First-principles data

formula  space group  system  theory  result
BaSnN  P42/mmc  -  r2SCAN  mass density 6.026 g/cc; mean nearest-neighbor separation 2.430 Å; length of lattice vector a 4.362 Å; c 7.822 Å; avg. NN distance at the Sn site (2 neighbors) 2.181 Å
CuV  Cmmm  constrained to the VIr lattice  LDA  theoretical band gap E_g 0.0 eV